Computed values

RPBE//rev-vdW-DF2 predicts that the reaction Al(hfac)* → Al* + hfac* on Rh(111) (hfac: hexafluoroacetylacetonate) (remark: this method puts whole depositions too far uphill) has a reaction energy relative to isolated adsorbed species, without coadsorbate interactions of 1.32 eV.

rev-vdW-DF2 predicts that CH₃CH(C)NC(CH₃)O* dissociation into CH₃C(O)N* and CH₃CHC* on Co(0001) (remark: not checked against measurements) has a reaction energy relative to isolated adsorbed species, without coadsorbate interactions of -0.33 eV.

RPBE//r²SCAN+rVV10 predicts that the reaction RuCpEt(CO)2 → Ru(C5H5)Et(CO)* + CO* (RuCpEt(CO)2 = dicarbonyl(cyclopentadienyl)(ethyl)ruthenium) on clean (110) facet of Mo (1.12 nm² cell) (remark: not checked against measurements) has a reaction energy before product desorption, relative to the separated reactants of -1.65 eV.

r²SCAN+rVV10//rev-vdW-DF2 predicts that the loss of one H atom from adsorbed CH₃CH(CH₃)OH to the Ni(111) surface, leaving CH₃CH(CH₂)OH* and H* (remark: not checked against measurements) has a reaction energy relative to isolated adsorbed species, without coadsorbate interactions of 0.12 eV.

rev-vdW-DF2//r²SCAN+rVV10 gives the reaction H* + H* → H2(g) (recombinative desorption) at two neighbouring top atoms (B-H and Ga-H) on hydrogen-terminated GaN(0001) surface (H on three top atoms in four, 1.05 nm² cell) (remark: not checked against measurements) an overall reaction energy, products separated of 1.46 eV, an energy of reaction to the adsorbed products (desorption not included) of 1.36 eV and a desorption energy of the gaseous product of 0.09 eV.

HSE06-D3(BJ)//r²SCAN+rVV10 predicts that the etch step *NH2 + *NH → *N + NH3(g) (NH3 forming from NH2 and a neighbouring NH; once the site has reacted with 3 HCl) on pristine AlN(101̄0) surface (0.93 nm² cell) (remark: not checked against measurements; the initial surface may have a lower form) has a ΔE_rxn including desorption of the products of 4.61 eV and a ΔE_rxn before desorption of the products of 2.90 eV.

r²SCAN+rVV10 gives the reaction Hf(NEtMe)4 → HfC12H32N4(H)* (in which the surface's O-H bond parts, with what it took from the surface in brackets; Hf(NEtMe)4 = tetrakis(ethylmethylamido)hafnium) at a full inhibitor layer of butylphosphonic acid (bound by BuPO3H2 + OH* → PC4H10O3* + H2O; 3.3 per nm²), less one molecule per cell, on amorphous HfO2 with 6.7 OH per nm² (1.19 nm² cell) (remark: not checked against measurements; one patch of a glass that a learned potential made) a reaction energy before product desorption, relative to the separated reactants of -1.97 eV.

optB88-vdW//rev-vdW-DF2 gives the reaction Ni(Me-amd)* → Ni(CH3NC(CH3)NCH2)* + H* on Ni-terminated δ-Ni2Si(100) (axes b < a < c) (Me-amd: N,N'-dimethylacetamidinate) (remark: this method puts whole depositions too far uphill) a reaction energy relative to isolated adsorbed species, without coadsorbate interactions of 0.38 eV.

r²SCAN+rVV10//rev-vdW-DF2 predicts that the reaction Al(dmap)(CH3)* → Al(CH3)* + dmap* on Al-terminated θ-CuAl2(001) (dmap: 1-dimethylamino-2-propoxide) (remark: this method puts whole depositions too far uphill) has a reaction energy relative to isolated adsorbed species, without coadsorbate interactions of 0.01 eV.

HSE06-D3(BJ)//r²SCAN+rVV10 gives the etch step *Ti + *OH + HF(g) + H2O(g) → *Ti-F + H2O(g) + H2O(g) (HF turning OH into H2O, with H2O as the proton's relay) on hydroxylated anatase TiO2(001), with 4.7 terminal OH per nm² (1.28 nm² cell) (remark: not checked against measurements; other bonds change too) an E_rxn, isolated reactants to isolated products of -0.38 eV, an energy of the adsorbed products relative to the separated reactants, before desorption of -1.27 eV and a desorption energy of the two gaseous products together of 0.89 eV.

optB88-vdW//rev-vdW-DF2 predicts that CH* → C* + H* on Ru(101̄5) (remark: not checked against measurements) has a reaction energy relative to isolated adsorbed species, without coadsorbate interactions of 0.03 eV.

rev-vdW-DF2//r²SCAN+rVV10 gives the reaction H* + H* → H2(g) (recombinative desorption) at neighbouring atoms of two dimers in one row (Si-H and Si-H) on otherwise adsorbate-free Si(001) 2×1 surface with one Sn atom in the subsurface directly under the adsorption site (2.36 nm² cell) (remark: not checked against measurements) an overall reaction energy, products separated of 1.38 eV, an energy of reaction to the adsorbed products (desorption not included) of 1.30 eV and a desorption energy of the gaseous product of 0.07 eV.

r²SCAN+rVV10//rev-vdW-DF2 predicts that the reaction WH2Cp2* → WH2(Cp)* + (Cp)* on W(110) (remark: this method puts whole depositions too far uphill) has a reaction energy relative to isolated adsorbed species, without coadsorbate interactions of -0.49 eV.

r²SCAN+rVV10//rev-vdW-DF2 predicts that the reaction CH2C(CH2)O* → CH2C(CH)O* + H* on Cu(111) (remark: not checked against measurements) has a reaction energy relative to isolated adsorbed species, without coadsorbate interactions of 0.95 eV.

PBE0-D3(BJ) on r²SCAN+rVV10 geometries predicts that the reaction Si-O + HF → Si-F + H-O of one molecule with one Si-O bond in amorphous SiOₓ with x = 1.5 (modelled as Si44O66) (at one 1.65 Å bond picked for a low product, with the attacked Si bonded to 2 O and 2 Si, and the leaving O to 2 Si at an angle of 153° to the bond) (remark: the same calculation in r2SCAN+rVV10 missed its lab check on reaction energies; the glass is a bond-switching model) has a ΔrE relative to the infinitely separated molecule and glass, negative if exoergic of -0.54 eV.

RPBE//rev-vdW-DF2 predicts that the splitting of adsorbed Mo(OH) into adsorbed MoO and one hydrogen adatom on the silicon-terminated (101̄1) plane of hexagonal MoSi₂ (remark: this method puts whole depositions too far uphill) has a reaction energy relative to isolated adsorbed species, without coadsorbate interactions of 0.03 eV.

rev-vdW-DF2 gives the reaction SiC* → C* + Si* on Si-terminated Mo3Si(110) (remark: not checked against measurements) a reaction energy relative to isolated adsorbed species, without coadsorbate interactions of 0.44 eV.

rev-vdW-DF2//r²SCAN+rVV10 gives the reaction Ge2H5* → GeH* + GeH4(g) (elimination from an adsorbed fragment; the group's GeH3 leaves with one of its own H atoms) at the two atoms of one dimer (Si-Ge2H5 and Si-H) on otherwise H-covered Si(001)-2×1 (2.36 nm² cell) (remark: not checked against measurements) an overall reaction energy, products separated of 1.46 eV, an energy of reaction to the adsorbed products (desorption not included) of 1.24 eV and a desorption energy of the gaseous product of 0.22 eV.

rev-vdW-DF2 predicts that the reaction Al(CH3CH(CH2)CH3)(iPr-amd)* → Al(CH3CH(CH2)CH3)* + iPr-amd* on Al/Co-terminated CoAl(110) (iPr-amd: N,N'-diisopropylacetamidinate) (remark: this method puts whole depositions too far uphill) has a reaction energy relative to isolated adsorbed species, without coadsorbate interactions of 0.00 eV.

rev-vdW-DF2 gives the splitting of adsorbed (CH₃)₃CN into adsorbed CH₃C(CH₂)(CH₃)N and one hydrogen adatom on the nitrogen-terminated (101̄1) plane of epsilon-phase TaN (remark: not checked against measurements) a reaction energy relative to isolated adsorbed species, without coadsorbate interactions of -0.48 eV.

rev-vdW-DF2//r²SCAN+rVV10 gives the reaction SiH2Cl2(g) → SiH2Cl* + Cl* (dissociative adsorption; SiH2Cl goes to the N atom and Cl to the Ga atom) at two bonded surface atoms (bare Ga and bare N) on clean GaN(101̄0) surface (1.32 nm² cell) (remark: not checked against measurements) a reaction energy relative to the separated reactants of -2.66 eV.

optB88-vdW//rev-vdW-DF2 predicts that the reaction CCHCH2CCCH2CH2CHO* → CCHCH2CCCH2CH2CO* + H* on Ir(211) (remark: not checked against measurements) has a reaction energy relative to isolated adsorbed species, without coadsorbate interactions of -0.47 eV.

r²SCAN+rVV10 gives the reaction O-H* + HfCp2Cl2 → O-Hf(C5H5)Cl2* + CpH (HfCp2Cl2 = dichlorobis(cyclopentadienyl)hafnium) on hydroxylated monoclinic ZrO2(-111), with 4.5 bridging OH per nm² (1.33 nm² cell) (remark: not checked against measurements; other bonds change too; the gaseous product is hardly bound there) a reaction energy before product desorption, relative to the separated reactants of -0.89 eV.

rev-vdW-DF2 predicts that the reaction Mo(N(CH3)2)2* + H* → Mo(N(CH3)2)* + HN(CH3)2* on Mo/N-terminated β-Mo2N(001) (remark: this method puts whole depositions too far uphill) has a reaction energy relative to isolated adsorbed species, without coadsorbate interactions of 0.99 eV.

r²SCAN+rVV10 gives the reaction O-H* + Si(nBu)(OH)3 → O-Si(nBu)(OH)2* + H2O (Si(nBu)(OH)3 = butyltrihydroxysilane) on a-Al₂O₃ slab with 7.2 surface OH per nm² (1.11 nm² cell) (remark: not checked against measurements; one patch of a glass that a learned potential made; the slab has a lower form) a reaction energy before product desorption, relative to the separated reactants of -1.56 eV, a ΔE, separated reactants → separated products of -0.79 eV and a desorption energy of the gaseous by-product of 0.77 eV.

rev-vdW-DF2//r²SCAN+rVV10 predicts that the reaction [CHO2]* + Ru(EtCp)2 → EtCp* + [CHO2]Ru(EtCp) (Ru(EtCp)2 = bis(ethylcyclopentadienyl)ruthenium) at a full inhibitor layer of HCOOH (bound by HCOOH + OH* → CHO2* + H2O; 4.1 per nm²), less one molecule per cell, on amorphous SiO2 with 4.1 OH per nm² (1.45 nm² cell) (remark: not checked against measurements; one patch of a glass that a learned potential made; the separated products may be too high; the slab has a lower form) has a ΔE, separated reactants → separated products of 2.38 eV.

r²SCAN+rVV10 predicts that the reaction BH3(g) + H* → BH2* + H2(g) (exchange with a surface group; the two bonds swap partners) at a surface Si atom on H-covered Si0.75Ge0.25(001)-2×1, strained to the lattice of Si (−1.0%) (2.36 nm² cell) (remark: not checked against measurements; one random arrangement of the alloy; other bonds change too) has an energy of reaction between isolated reactants and isolated products of -0.15 eV.

r²SCAN+rVV10//rev-vdW-DF2 gives the reaction CH2NH2* → CHNH2* + H* on Si-terminated NbSi2(10-12) (remark: not checked against measurements; the surface itself rearranges) a reaction energy relative to isolated adsorbed species, without coadsorbate interactions of 0.23 eV.

RPBE//rev-vdW-DF2 predicts that CO₂(ads) → CO(ads) + O(ads) on CoSi₂(110) with mixed Co/Si termination (remark: not checked against measurements) has a reaction energy relative to isolated adsorbed species, without coadsorbate interactions of -1.85 eV.

optB88-vdW//rev-vdW-DF2 predicts that the reaction TiI4* + Si* → TiI3* + SiI* on Si-terminated C54-TiSi2(111) (remark: this method puts whole depositions too far uphill; the surface itself rearranges) has a reaction energy relative to isolated adsorbed species, without coadsorbate interactions of -0.36 eV.

optB88-vdW//rev-vdW-DF2 gives the reaction SiI* → I* + Si* on Ni/Si-terminated NiSi(010) (axes b < a < c) (remark: not checked against measurements) a reaction energy relative to isolated adsorbed species, without coadsorbate interactions of -0.09 eV.

rev-vdW-DF2 predicts that the reaction SiClCH3* → CH3* + SiCl* on Si-terminated TiSi(210) (axes b < c < a) (remark: not checked against measurements) has a reaction energy relative to isolated adsorbed species, without coadsorbate interactions of 0.66 eV.